{"formula": "beta-Ga2O3", "sg": "C2/m", "case": "C_O-C_O pair, O site (3 × Ga, 1.84–1.94 Å), q = -2", "xc": "r²SCAN", "Bader charge of Ga (mean over 4 atoms 2.3 Å from the defect's centre) [e]": 1.65, "Bader charge of Ga (mean over 2 atoms 2.4 Å from the defect's centre) [e]": 1.74, "Bader charge of O (mean over 4 atoms 2.8 Å from the defect's centre) [e]": -1.32, "Bader charge of O (mean over 4 atoms 3.4 Å from the defect's centre) [e]": -1.31}
{"formula": "InGaZnO4 (amorphous, 6.9 surface OH per nm²)", "case": "surface Ga atom (bonded to 4 O, and to Cl of the adsorbate; 2.0 Å below the adsorbate-free surface's top heavy atom) beside reacted TaCl5 (split into Cl4Ta (on In and O) and Cl (on Ga)), surface coverage 0.86 nm⁻²", "xc": "r²SCAN on r²SCAN+rVV10 geometries", "remark": "one small patch, and a learned potential made the glass; the surface is metastable, as it has a lower form; other products may be lower", "Bader charge of Ga (ground state) [e]": 1.88, "Bader charge of Ga (with the core hole, counting its charge) [e]": 2.25}
{"formula": "cubic GaAs", "case": "point defect Zr_Ga, charge +1, atom: Ga with 4 As at 2.44 to 2.48 Å, 4.1 Å from the defect", "xc": "r²SCAN", "Bader charge of Ga (ground state) [e]": 0.67, "change in the Bader charge of Ga (from the perfect crystal) [e]": 0.00}
{"formula": "pristine GaN (10-10) facet", "case": "surface Ga atom (bonded to 3 N, and to Cl of the adsorbate; 0.1 Å below the adsorbate-free surface's top heavy atom) beside reacted SiH2Cl2 (split into ClH2Si (on Ga and N) and Cl (on Ga)), surface coverage 1.01 nm⁻²", "xc": "r²SCAN on r²SCAN+rVV10 geometries", "remark": "other products may be lower", "Bader charge of Ga (ground state) [e]": 1.58, "Bader charge of Ga (with the core hole, counting its charge) [e]": 1.89}
{"formula": "clean Cu(111) surface", "case": "Ga atom (in ClGa; bonded to Cl, and to 3 Cu of the surface) of reacted GaCl3 (split into ClGa (on Cu) and 2 × Cl (on Cu)), surface coverage 1.14 nm⁻²", "xc": "r²SCAN on r²SCAN+rVV10 geometries", "remark": "other products may be lower", "Bader charge of Ga (ground state) [e]": 0.72, "Bader charge of Ga (with the core hole, counting its charge) [e]": 0.60, "adsorbate's gain of Bader electrons with the core hole (which overstates the charge transfer)": 1.08}